Computed values

We ran PBEsol on In2GaPAs2 (space group Cm) and found that its shortest center-to-vertex distance in the Ga coordination polyhedron is 2.355 Å and its longest Ga bond length in the first coordination shell is 2.482 Å.

We ran r2SCAN on GaAl7P8 (space group Pm) and found that its shortest center-to-vertex distance in the Ga coordination polyhedron is 2.367 Å and its longest Ga bond length in the first coordination shell is 2.375 Å.

When Hg11Ga4P4Cl16 (space group C2/m) is calculated with LDA, the shortest center-to-vertex distance in the Ga coordination polyhedron is 2.132 Å and the longest Ga bond length in the first coordination shell is 2.189 Å.

When LiGaCl4 (space group C2/m) is calculated with PBE+D3(BJ), the shortest center-to-vertex distance in the Ga coordination polyhedron is 2.293 Å and the longest Ga bond length in the first coordination shell is 2.458 Å.

When ScInGaN3 (space group Cm) is calculated with PBEsol, the shortest center-to-vertex distance in the Ga coordination polyhedron is 1.937 Å and the longest Ga bond length in the first coordination shell is 2.025 Å.

When Ga4SbP3As2 (space group Cm) is calculated with PBEsol, the shortest center-to-vertex distance in the Ga coordination polyhedron is 2.347 Å and the longest Ga bond length in the first coordination shell is 2.487 Å.

When ordered In0.5Ga0.5N (space group Cm) is calculated with PBEsol, the shortest center-to-vertex distance in the Ga coordination polyhedron is 1.912 Å and the longest Ga bond length in the first coordination shell is 2.000 Å.

We ran PBE on a nanosheet of ordered In0.5Ga0.5S (remark: doubtful) and found that its shortest center-to-vertex distance in the Ga coordination polyhedron is 2.334 Å.

When NbVGa6 (space group C2/m) is calculated with LDA, the shortest center-to-vertex distance in the Ga coordination polyhedron is 2.567 Å and the longest Ga bond length in the first coordination shell is 2.879 Å.

When GaB5N4P2 (space group Cm) is calculated with PBE+D3(BJ), the shortest center-to-vertex distance in the Ga coordination polyhedron is 1.816 Å and the longest Ga bond length in the first coordination shell is 1.886 Å.

We ran PBEsol on Li2SrGa2 (space group I4/mmm) (remark: doubtful) and found that its shortest center-to-vertex distance in the Ga coordination polyhedron is 2.410 Å.

We ran PBE on GaAl2 (space group P-3m1) (-1.5% axial strain in the [0001] direction) (remark: doubtful) and found that its shortest center-to-vertex distance in the Ga coordination polyhedron is 2.881 Å and its longest Ga bond length in the first coordination shell is 2.906 Å.

When GaAl2P3 (space group Cc) is calculated with PBE, the shortest center-to-vertex distance in the Ga coordination polyhedron is 2.387 Å and the longest Ga bond length in the first coordination shell is 2.390 Å.

We ran PBE on Ga4AlP5 (space group Cm) and found that its shortest center-to-vertex distance in the Ga coordination polyhedron is 2.382 Å and its longest Ga bond length in the first coordination shell is 2.387 Å.

We ran PBEsol on CuGa2Al3O8 (space group Cm) and found that its shortest center-to-vertex distance in the Ga coordination polyhedron is 1.801 Å and its longest Ga bond length in the first coordination shell is 1.890 Å.

We ran PBE on ordered In0.5Ga1.5O3 (space group Cm) and found that its shortest center-to-vertex distance in the Ga coordination polyhedron is 1.844 Å and its longest Ga bond length in the first coordination shell is 2.147 Å.

We ran r2SCAN on ScInGa2Al2N6 (space group Cm) and found that its shortest center-to-vertex distance in the Ga coordination polyhedron is 1.912 Å and its longest Ga bond length in the first coordination shell is 2.017 Å.